Computed values

orthorhombic ZrTi₃N₂ (Amm2), neutral Ti-site vacancy (site 2 of 2), 24-atom cell, from the pure elements; LDA (remark: doubtful: it includes the strain energy of another functional's geometry); E_form 4.50 eV
monoclinic Zr₂FeSi₂ (C2/m), neutral Fe-on-Si antisite (9-fold site), 30-atom cell, from the pure elements; PBEsol; E_form 2.50 eV
Sr2TaNbO6 (P4/mmm), neutral O vacancy (next to 1 Nb and 1 Ta), 30-atom cell, from the pure elements; r²SCAN+rVV10; E_form 6.55 eV
tetragonal Ba₂MgPd₄Sb₃ (P4̄m2), neutral Sb-on-Pd antisite (site 1 of 3), 40-atom cell, from the pure elements; PET-MAD-S 1.6 (machine-learned potential); E_form 1.60 eV
orthorhombic Ti₄NiAgAl₆ (Imm2), neutral Al-site vacancy (site 3 of 6), 24-atom cell, from the pure elements; optB86b-vdW (remark: doubtful: it includes the strain energy of another functional's geometry); E_form 2.28 eV
rhombohedral KInSbH (R3m), neutral K-site vacancy, 52-atom cell, from the pure elements; MACE-MPA-0+D3(BJ) (machine-learned potential); E_form 1.70 eV
monoclinic In₅GaSb₆ (P2), neutral Sb-site vacancy (next to 4 In), 24-atom cell, from the pure elements; HSE06 (remark: doubtful: it includes the strain energy of another functional's geometry); E_form 2.74 eV
MnFeNi2 (P4/mmm), neutral H interstitial, 32-atom cell, from the pure elements; r²SCAN-L (remark: doubtful: it includes the strain energy of another functional's geometry); E_form 0.12 eV
triclinic Ba₅Bi₂P (P1̄), neutral Bi-on-P antisite, 32-atom cell, from the pure elements; r²SCAN; E_form 0.64 eV
monoclinic Zr₈C₃N₅ (Cm), neutral C-site vacancy (site 3 of 3), 48-atom cell, from the pure elements; r²SCAN+rVV10; E_form 1.78 eV
BaCaGa (P4/nmm), neutral Ca-on-Ba antisite, 24-atom cell, from the pure elements; MACE-MPA-0 (machine-learned potential); E_form 0.21 eV
TiPd14Sn (P4/mmm), neutral Pd vacancy (site 4 of 5), 32-atom cell, from the pure elements; r²SCAN; E_form 1.02 eV
CdZn2Te3 (C2221), neutral Te vacancy (next to 2 Cd and 2 Zn), 24-atom cell, from the pure elements; PBEsol; E_form 2.51 eV
cubic LaAg₅ (F4̄3m), neutral Ag-on-La antisite, 24-atom cell, La-rich; HSE06 (remark: doubtful: it includes the strain energy of another functional's geometry); E_form 2.40 eV
monoclinic In₄Al₄P₅Sb₃ (Pm), neutral Sb-on-P antisite (site 5 of 5), 64-atom cell, from the pure elements; r²SCAN; E_form 0.75 eV
TaW4S9Te (R3m), neutral W vacancy (site 1 of 4), 45-atom cell, from the pure elements; r²SCAN+rVV10; E_form 5.75 eV
hexagonal TiMo₂TaS₈ (P6̄m2), neutral Ta-on-Mo antisite, 36-atom cell, from the pure elements; vdW-DF2 (remark: doubtful: it includes the strain energy of another functional's geometry); E_form -0.50 eV
rhombohedral Y₃Sc₄N₇ (R3̄m), neutral Y-on-Sc antisite (site 1 of 2), 42-atom cell, from the pure elements; MACE-MPA-0+D3(BJ) (machine-learned potential); E_form 0.56 eV
Al6BP7 (R3m), neutral Al vacancy (site 2 of 6), 42-atom cell, from the pure elements; LDA (remark: doubtful: it includes the strain energy of another functional's geometry); E_form 5.06 eV
tetragonal Ga₃As₂Sb (P4̄m2), neutral Ga-site vacancy (site 2 of 3), 24-atom cell, from the pure elements; LDA (remark: doubtful: it includes the strain energy of another functional's geometry); E_form 2.52 eV
orthorhombic Hf₄Zr₂C₃N₃ (Pmm2), neutral Hf-site vacancy (site 3 of 4), 24-atom cell, from the pure elements; HSE06 (remark: doubtful: it includes the strain energy of another functional's geometry); E_form 6.61 eV
monoclinic Mg₂Zn₃S₄Se (Cm), neutral S-site vacancy (site 2 of 4), 30-atom cell, from the pure elements; vdW-DF-cx (remark: doubtful: it includes the strain energy of another functional's geometry); E_form 4.07 eV
monoclinic ScTaO₄ (P2/m), neutral Sc-site vacancy, 24-atom cell, from the pure elements; r²SCAN+D3(BJ); E_form 14.50 eV
orthorhombic Ru₃Co₃Ge₂Si₄ (Amm2), neutral Co-on-Si antisite (next to 4 Co, 2 Ge, 4 Ru and 4 Si), 36-atom cell, from the pure elements; PET-OMat-S (machine-learned potential); E_form 0.19 eV